{"formula": "ordered Sn0.5Si0.5O2", "sg": "F-43m", "xc": "LAK", "remark": "doubtful: it includes the strain energy of another functional's geometry", "mixing energy relative to SiO2 and SnO2 in the Fd-3m structure [meV/atom]": 17.55}